Simulation summary

* a-InGaZnO4 at a low density of 5.24 g/cm³, O atom (bonded to 2 In and 1 Ga; 3.96 Å from the defect) at an O vacancy (charge +2; the missing O was bonded to 1 In, 1 Ga and 1 Zn; nearest metals Zn at 2.2 Å, Ga at 3.0 Å, Zn at 3.4 Å, In at 3.4 Å and Zn at 3.4 Å): HSE06 on r2SCAN geometries (remark: such values missed their lab check; a learned potential made the glass; the structure isn't a minimum in HSE06; includes a lasting rearrangement of the glass) C_Q (e²qQ/h) of ¹⁷O 5.48 MHz